Calculated properties

DFT (r2SCAN) gives a neutral cobalt monovacancy (V(Co)) in orthorhombic MnCoSi (μ_Co at the Co-rich limit) an unrelaxed defect formation energy of 2.03 eV and a total magnetic moment change ΔM of -1.1 Bohr magnetons.
r²SCAN+rVV10 with HSE06 band edges predicts that In on Sr's site in SrIn2Se4 in Fddd (site 16f at 0.12 0.37 0.12) (remark: further charges may be stable) has a (+/0) thermodynamic transition level above the valence band edge of 0.91 eV, a (+/0) thermodynamic transition level below the conduction band edge of 1.64 eV, a (0/−) thermodynamic transition level above the valence band edge of 1.29 eV and a (0/−) thermodynamic transition level below the conduction band edge of 1.27 eV.
hybrid DFT (HSE06) gives the Ti2O(PO4)2 (010) surface in P-1 (a half layer of O termination above P, from the bulk band edges) an IP of 10.66 eV.
r²SCAN+rVV10 predicts that Hg3(BO3)2 in R-3c has an electron affinity EEA of the free-standing monolayer of 2.59 eV, a monolayer thickness t (top to bottom atomic plane) of 0 angstrom, a relaxation strain of the exfoliated layer of 0.8 %, a bulk layer spacing d of 2.09 angstrom and a distance of closest approach between atoms of different layers of 2.67 angstrom.
DFT (r2SCAN) predicts that the CdBeS2 (100) surface in Pmc2_1 (BeS termination above CdS, from the bulk band edges) has an IP of 6.40 eV.
r²SCAN+U+rVV10 gives CoSb2O3Br2 in P-1 an E_exfol of 16.3 meV/Å², an energy cost per atom of exfoliating a layer of 43 meV/atom, an ionization potential (IP) of the isolated layer of 6.47 eV and an electron affinity EEA of the free-standing monolayer of 3.44 eV.
DFT (r2SCAN) predicts that the (10-10) surface of SrAlGe in P-6m2 (ending in Al over Ge) has a work function φ of 3.86 eV.
PBE0 gives zirconium on the aluminum site paired with zinc on the aluminum site (Zr(Al)–Zn(Al)) in w-AlN a binding energy for Zn(Al)^× + Zr(Al)^• -> (Zn(Al)–Zr(Al))^• (positive if bound) of 0.17 eV, a binding energy for Zn(Al)′ + Zr(Al)^• -> (Zn(Al)–Zr(Al))^× (positive if bound) of 0.65 eV and a binding energy for Zn(Al)′ + Zr(Al)^× -> (Zn(Al)–Zr(Al))′ (positive if bound) of 0.20 eV.